DD-r²SCAN gives Mg on Si's site next to Si on C's site in 4H-SiC [P63mc] (on the hexagonal site of Si and the quasi-cubic site of C, net spin 2 μB at charge +2 and 1 μB at charge +1, in a metastable form at charge +2) (remark: it has rearranged away from the named sites; one charge is never the lowest (negative U); from an extrapolated curve; such barriers missed their lab check, and real ones can be far lower) a classical capture barrier from the configuration-coordinate curves (electron capture at charge +2) of 1.72 eV.

DD-PBE0 on HSE06 geometries predicts that interstitial W (W$_\text{i}$) in gallium mononitride (GaN) (charge +1, spin 1/2, about Cs symmetry, nucleus: Ga with 4 N at 1.88 to 1.96 Å, 3.51 Å from the atom with the most spin) has a quadrupole coupling eQVzz/h of ⁶⁹Ga of 15.7 MHz and a net spin on the atom (in its Voronoi cell) of 0.005 electrons.

optB88-vdW//rev-vdW-DF2 gives CH$_{3}$CH$_{2}$I* → CH$_{3}$CHI* + H* on Cp-precovered Rh(111) (1.9 Cp/nm²) (A = 1.57 nm²) (remark: the same calculation in rev-vdW-DF2 missed its lab check on clean surfaces' barriers; only an estimate, as no saddle converged; a reactant or product has no intact minimum; the clean surface's cell may differ in width; the clean surface's value is doubtful; further bonds break past the saddle) an energy of the transition state less that on the clean surface, both relative to the gas of 0.18 eV.

r²SCAN on r²SCAN+rVV10 geometries predicts that a Si atom (bonded to 3 H and Si, and to O of the surface) of intact adsorbed Si2H6 on clean m-HfO$_{2}$($\bar{1}$11) (adsorbed at an areal density of 0.76/nm²) (remark: at best metastable, as a reacted form is lower) has a Bader charge of Si (ground state) of 2.48 e, a Bader charge of Si (with the core hole, counting its charge) of 1.39 e and an adsorbate's gain of Bader electrons with the core hole (which overstates the charge transfer) of 0.37.

r²SCAN+rVV10 gives a gain peak (mostly the C-H stretch of CH3 bonded to Al and Mo) in the infrared difference spectrum (after less before, reacting groups only, field normal to the surface, 20 cm-1 line width) of the step AlMe3 → AlMe2* + Me* on bare Mo(110) (1.1 nm² cell) (remark: not checked against measurements; the product may have lower forms) an infrared intensity gained (per cell, as that of one line of the same height) of 1.7 km/mol.

HSE06 ΔSCF on r²SCAN geometries predicts that a metal with a share of the trapped electrons at an O vacancy holding one H (charge -1; with two electrons trapped on metals) in a-InGaZnO$_{4}$ at a low density of 5.53 g/cm³ (remark: not checked against measurements; a learned potential made the glass; without the cell's charged background, about 0.2 eV higher per unit of positive charge; some sites may ionize in a larger cell; some sites include a lasting rearrangement of the glass; most sites are probably less stable than at charge +1) has a core-level Ga 2p binding-energy shift (relative to its element's mean in the defect-free film, mean over 5 sites where that is Ga) of -0.89 eV, a core-level Ga 2p binding-energy shift (relative to its element's mean in the defect-free film, lowest of 5 sites where that is Ga) of -1.29 eV and a core-level Ga 2p binding-energy shift (relative to its element's mean in the defect-free film, highest of 5 sites where that is Ga) of -0.46 eV.

HSE06 ΔSCF predicts that a Ga atom (bonded to 4 O at 1.81 to 1.97 Å; 2.7 Å from the defect's centre; 3.0 Å into the amorphous InGaZnO4 from the interface) at an O vacancy with added Cl (charge +1; 2.5 Å into the amorphous InGaZnO4 from the interface) in a stack of amorphous SiO2 on amorphous InGaZnO4 (remark: atoms' shifts narrowly missed their lab check; one small model of the interface; includes a wider rearrangement of the stack) has a core-level Ga 2p binding-energy shift (relative to the mean line inside the amorphous InGaZnO4 without the defect) of 0.31 eV.

HISS predicts that an Si₂=N• dangling bond with added F near the polar-face Si$_{3}$N$_{4}$/GaN interface (Ga-face (0001) GaN/a-Si$_{3}$N$_{4}$ interface 1, 5.4 Å into the Si$_{3}$N$_{4}$) (remark: one site in one model; the site was built around H, so may be tight; a lower structure may be missing; a nearby site is lower; a lower state of another sort isn't counted; not checked against measurements) has a binding energy (positive if bound) relative to a free F atom (charge 0 before and after) of 1.88 eV and a binding energy (positive if bound) relative to a free F atom (Fermi level at the VBM of GaN) of -0.03 eV.

hybrid DFT (HSE06) predicts that the Ca–C complex (CaAl–CN) in aluminium nitride (AlN) (charge +1, spin 1/2, about Cs symmetry, nucleus: Al with 3 N at 1.87 Å and 1 C at 1.97 Å, 3.3 Å from the atom with the most spin) (remark: this charge is never the stable one) has a quadrupole coupling eQVzz/h of ²⁷Al of 4.09 MHz, a field-gradient asymmetry η of 0.43, a net spin on the atom (in its Voronoi cell) of 0.001 electrons, a net s spin on the atom (in its PAW sphere) of 0.001 electrons, a net p spin on the atom (in its PAW sphere) of -0.002 electrons and a net d spin on the atom (in its PAW sphere) of -0.002 electrons.

hybrid DFT (HSE06) predicts that the vacancy–Si complex (VIn–SiIn) in CuAu-I ordered In$_{0.5}$Ga$_{0.5}$As [P$\bar{4}$m2] (ordered alloy, ground-state structure in each charge state) (remark: the spin is unsure; not checked against measurements) has a change in formation energy at a hydrostatic volume change of -1.5% (charge 0) of -228 meV, a change in formation energy at a hydrostatic volume change of +1.5% (charge 0) of 202 meV, a change in formation energy at -2% biaxial strain in the (001) plane (charge 0) of -418 meV, a change in formation energy at +2% biaxial strain in the (001) plane (charge 0) of 294 meV, a change in formation energy at -1% strain under uniaxial stress along [100] of the tetragonal cell in the most favourable orientation (charge 0) of -131 meV and a change in formation energy at +1% strain under uniaxial stress along [100] of the tetragonal cell in the most favourable orientation (charge 0) of 42 meV.

r²SCAN+rVV10 gives TiCp(NMe2)3 adsorbed on bare C54-TiSi2(001) (coverage 0.64 per nm², intact) (remark: partly dissociated, with a bond stretched by over 18%; the thin slab distorts; the surface is metastable, as it has a lower form; at best metastable, as a reacted form is lower in r2SCAN+rVV10; a bond of the surface opens) a deformation energy of the surface of 2.19 eV, a deformation energy of the adsorbate of 4.18 eV, an interaction energy of the deformed adsorbate and surface of -8.10 eV and a nonlocal dispersion term of the adsorption energy of -1.02 eV.

ωB97M-V//r²SCAN+rVV10 predicts that the reaction La* + 3 Cl* + HBr(g) → La vacancy + LaCl2Br(g) + HCl(g) at a top La atom (originally bonded to 8 Cl) on LaCl$_{3}$ (10$\bar{1}$0) (cell area 1.96 nm²) (remark: r2SCAN+rVV10 missed its lab check on which materials etch) has an overall reaction energy per atom removed of 5.38 eV.

ωB97M-V/C-PCM//B3LYP-D4 gives the aqueous cleavage of the Si-As bond of SiH2(OH)-AsH2 (a cluster model of arsenic-doped silicon) by OH⁻ with N(CH3)4⁺ (3 additional explicit water molecules, 1 M preassociated etchant, associative pathway) (remark: this method missed its lab check) a Gibbs energy of the reactant complex relative to the separated reactants (25 °C) of -28.0 kJ/mol, a Gibbs energy of the first transition state relative to the separated reactants (Si-O forms and H transfer, 25 °C) of 25.2 kJ/mol, a Gibbs energy of the first intermediate relative to the separated reactants (adduct, 25 °C) of -26.4 kJ/mol, a Gibbs energy of the second intermediate relative to the separated reactants (with the bond broken and a new group on the center, 25 °C) of -61.8 kJ/mol, a Gibbs energy of the third transition state relative to the separated reactants (H transfer, 25 °C) of -48.6 kJ/mol and a Gibbs energy of the product complex relative to the separated reactants (25 °C) of -77.8 kJ/mol.

one-shot HSE06 on r²SCAN+rVV10 orbitals and geometries gives a free-standing (-111) film of 6 cation layers cut from monoclinic (P21/c) ZrO2 (2×1 cell, bare, doped with 2 La for Zr and 1 O vacancy per 89 Å² cell, dopants in the second cation layer) (remark: the same calculation in r2SCAN+rVV10 missed its lab check) a segregation energy from the film's middle (negative if favorable) of -0.215 eV per La.

DFT (LDA) predicts that polar orthorhombic (Pca21) ZrO2 with Na on 6.25% of the cation sites and compensating vacancies on 4.69% of the O sites (stress-free, one quasi-random Zr30Na2O61 cell, single domain, axis 1 the long one and 3 along the polarization as counted from fluorite) (remark: not checked against measurements) has a piezoelectric constant d33 of -1.5 pm/V, a piezoelectric constant d31 of 2.6 pm/V, a piezoelectric constant d32 of -4.7 pm/V, a piezoelectric constant d15 of 2.6 pm/V, a piezoelectric constant d24 of 10.5 pm/V and a piezoelectric constant d33,f of a clamped film (along c) of -2.31 pm/V.

binary-encounter-Bethe (BEB) theory on G0W0 levels//ωB97X-D3(BJ) gives gaseous AlMe2 (name: dimethylaluminium) (remark: not checked against measurements) an electron energy at the peak of the ionization cross section of 62 eV.